Simulation summary

With r2SCAN with HSE06 band edges, we obtain for Ar at an interstitial site in HfZrO4 [#2] (ordered alloy, at the chemical-potential limit that minimizes the defect formation energy, μ_Ar = 0 eV referenced to the element) (remark: a lower state may be missing; not checked against measurements) an energy of formation for net charge +2 with the electron chemical potential at the VBM of 3.38 eV, an energy of formation for net charge +1 with the electron chemical potential at the VBM of 5.21 eV, an energy of formation for net charge 0 with the electron chemical potential at the VBM of 6.54 eV and a formation energy (EF = Eg/2) of 6.54 eV.
With HSE06, we obtain for a Li-on-Sr substitution in Aurivillius-phase SrBi2Ta2O9 [#36] (chemical potentials referenced to the elemental phases) (remark: not checked against measurements) an energy of formation for net charge -1 with the electron chemical potential at the VBM of 5.58 eV.
Calculations on interstitial Pd in Ge4SeS3 [P-1] (an ordered alloy, in the growth that favours it most, with chemical potentials relative to the elements of -0.94 eV for Pd) with r2SCAN+rVV10 with HSE06 band edges (remark: a lower state may be missing; an unsure finite-size correction; not checked against measurements) yield an energy of formation for net charge +4 with the electron chemical potential at the VBM of 1.40 eV.
With r2SCAN with HSE06 band edges, we obtain for Ti at an interstitial site in cubic InAl3As4 [#215] (ordered alloy, at the chemical-potential limit that minimizes the defect formation energy, μ_Ti = -1.36 eV referenced to the element) (remark: a lower state may be missing; an unsure finite-size correction; not checked against measurements) an energy of formation for net charge +4 with the electron chemical potential at the VBM of 0.69 eV and an energy of formation for net charge +3 with the electron chemical potential at the VBM of 0.81 eV.